Simulation summary

* NpIBr6 [C2/m]: r²SCAN+rVV10 field gradient Vzz (I) 176 ×10²¹ V/m², field gradient's asymmetry (I) 0.02, quadrupole coupling size (I) 2925 MHz, highest NQR line (I) 877 MHz
* Ni2Ac2Br [R-3m, rhombohedral]: r²SCAN+rVV10 mean Bader charge (Ac) 1.45 e, mean Bader charge (Ni) -1.01 e, mean Bader charge (Br) -0.89 e
* ZrPr2Se5 [Pnma, orthorhombic]: DFT (r2SCAN) electron mass (along b) 0.45 m_e, electron mass (along a) 0.85 m_e, electron mass (along c) 0.88 m_e
* CuAcSb2 [P4/nmm, tetragonal]: r²SCAN+rVV10 interband ε2 (0.5 eV) 20, interband ε2 (0.75 eV) 17, interband ε2 (1 eV) 8.8, interband ε2 (1.25 eV) 7.1, interband ε2 (1.5 eV) 7.3, interband ε2 (2 eV) 11
* CeLaSbO2 [I4mm, tetragonal]: DFT (r2SCAN) states at Fermi level with spin-orbit coupling 0.48 per eV per atom
* AuPt5 [P4/mmm, tetragonal]: DFT (r2SCAN) volume 16 Å³ per atom
* CoTi5As2 [I4/mcm, tetragonal]: DFT (r2SCAN) states at the Fermi level 0.90 per eV per atom
* NaMn(SO4)2 [C2/m]: r²SCAN+U distance to the next valence band of its spin 0.31 eV
* LaLiRb2Cl6 [Fm-3m, cubic]: r²SCAN+rVV10 nearest neighbours (Li–Cl) 2.51 Å, nearest neighbours (La–Cl) 2.75 Å, nearest neighbours (Rb–Cl) 3.72 Å
* Ni5Ge3 [C2/c, monoclinic]: DFT (r2SCAN) bulk modulus 177 GPa
* PaAc3Cs3S8 [R-3m, rhombohedral]: r²SCAN+rVV10 electron mass (in the ab plane) 0.85 m_e, electron mass (along c) 0.93 m_e
* elpasolite ULiCs2Cl6: r²SCAN+U electrons per atom (filled shells, Cs 5p) 6.0, band centre from the valence band top (filled shells, Cs 5p) -9.09 eV, electrons per atom (filled shells, U 6d) 1.7, electrons per atom (filled shells, U 5f) 3.3, band centre from the valence band top (filled shells, U 5f) -0.14 eV, electrons per atom (filled shells, Cl 3p) 5.6
* NiMn2O6 [P-31m]: hybrid DFT (HSE06) sizes of the largest moments within atomic spheres (Mn) 2.67 μB
* MoNa3O4Cl [P4/nmm, tetragonal]: hybrid DFT (HSE06) calculated band gap 5.9 eV
* TiNiPdPt [I-4m2]: DFT (r2SCAN) colour CIELAB (L*) 82, colour CIELAB (a*) -1, colour CIELAB (b*) -5, colour CIELAB (C*) 5
* TmDy2Rb3Te6 [C2/m, monoclinic]: r²SCAN+rVV10 formation energy -1.6 eV per atom